First-principles data

compound & case & method & remark & result \\
\hline
an adlayer of NO on Al-terminated RuAl(100) & 1.07 nm² cell & r²SCAN+rVV10//rev-vdW-DF2 & not checked against measurements; the surface itself rearranges; at best metastable in rev-vdW-DF2; may be too high, as it was run without spin & coverage-averaged adsorption energy at 9.3/nm², per adsorbate, negative when stable -2.91 eV \\
CO/Ru(10-11) & surface cell area 0.93 nm² & r²SCAN+rVV10//rev-vdW-DF2 & - & coverage-averaged adsorption energy at 1.1/nm², per adsorbate, negative when stable -2.37 eV; coverage-averaged adsorption energy at 4.3/nm², per adsorbate, negative when stable -2.24 eV; coverage-averaged adsorption energy at 7.6/nm², per adsorbate, negative when stable -2.24 eV; coverage-averaged adsorption energy at 9.7/nm², per adsorbate, negative when stable -2.21 eV; coverage-averaged adsorption energy at 11.9/nm², per adsorbate, negative when stable -2.06 eV; coverage-averaged adsorption energy at 15.1/nm², per adsorbate, negative when stable -1.80 eV \\
adlayer of CO on Al-terminated γ-TiAl(110) & surface cell area 1.37 nm² & rev-vdW-DF2 & not checked against measurements & coverage-averaged adsorption energy at 0.7/nm², per adsorbate, negative when stable -1.60 eV; coverage-averaged adsorption energy at 2.9/nm², per adsorbate, negative when stable -1.68 eV; coverage-averaged adsorption energy at 4.4/nm², per adsorbate, negative when stable -1.46 eV; coverage-averaged adsorption energy at 5.8/nm², per adsorbate, negative when stable -1.37 eV; coverage-averaged adsorption energy at 7.3/nm², per adsorbate, negative when stable -1.28 eV; coverage-averaged adsorption energy at 8.8/nm², per adsorbate, negative when stable -1.20 eV \\
an adlayer of atomic Zn on Ir(111) & 1.03 nm² cell & rev-vdW-DF2 & not checked against measurements & coverage-averaged adsorption energy at 1.0/nm², per adsorbate, negative when stable -1.74 eV; coverage-averaged adsorption energy at 15.5/nm², per adsorbate, negative when stable -1.92 eV; coverage-averaged adsorption energy at 18.4/nm², per adsorbate, negative when stable -1.62 eV \\
adlayer of NO on the Si-terminated (111) surface of NiSi2 & surface cell area 1.15 nm² & rev-vdW-DF2 & not checked against measurements; the surface itself rearranges; at best metastable in rev-vdW-DF2 & coverage-averaged adsorption energy at 7.8/nm², per adsorbate, negative when stable -2.07 eV; coverage-averaged adsorption energy at 8.7/nm², per adsorbate, negative when stable -2.06 eV \\
adlayer of dmbd on Ru/Si-terminated CsCl-type RuSi(110) & 0.97 nm² cell, dmbd: 2,3-dimethylbutadiene & rev-vdW-DF2 & not checked against measurements & coverage-averaged adsorption energy at 1.0/nm², per adsorbate, negative when stable -1.52 eV; coverage-averaged adsorption energy at 2.1/nm², per adsorbate, negative when stable -1.10 eV; coverage-averaged adsorption energy at 3.1/nm², per adsorbate, negative when stable -0.73 eV \\
CO adlayer on the Si-terminated (10-11) surface of hexagonal MoSi2 & surface cell area 1.07 nm² & r²SCAN+rVV10//rev-vdW-DF2 & not checked against measurements & coverage-averaged adsorption energy at 0.9/nm², per adsorbate, negative when stable -1.45 eV; coverage-averaged adsorption energy at 3.7/nm², per adsorbate, negative when stable -1.22 eV; coverage-averaged adsorption energy at 5.6/nm², per adsorbate, negative when stable -1.09 eV; coverage-averaged adsorption energy at 7.5/nm², per adsorbate, negative when stable -0.98 eV; coverage-averaged adsorption energy at 9.4/nm², per adsorbate, negative when stable -0.87 eV \\
Zn/Rh(111) adlayer system with atomic Zn & surface cell area 1.01 nm² & optB88-vdW//rev-vdW-DF2 & not checked against measurements; lies above a mixture of thinner and denser layers in rev-vdW-DF2 & coverage-averaged adsorption energy at 4.0/nm², per adsorbate, negative when stable -1.72 eV; coverage-averaged adsorption energy at 6.0/nm², per adsorbate, negative when stable -1.75 eV; coverage-averaged adsorption energy at 7.9/nm², per adsorbate, negative when stable -1.76 eV; coverage-averaged adsorption energy at 9.9/nm², per adsorbate, negative when stable -1.79 eV; coverage-averaged adsorption energy at 11.9/nm², per adsorbate, negative when stable -1.80 eV; coverage-averaged adsorption energy at 13.9/nm², per adsorbate, negative when stable -1.84 eV \\